AlN (aluminium nitride), H interstitial defect next to a Mg-on-Al substitution, charge -1, spin 1/2, about Cs symmetry, nucleus: Al with 4 N at 1.84 to 1.91 Å, 3.9 Å from the atom with the most spin, mean of 2 alike by r²SCAN on HSE06 geometries (remark: this charge is never the stable one) -> ²⁷Al quadrupolar coupling constant -3.65 MHz, net unpaired spin inside the atomic Voronoi polyhedron 0.017 electrons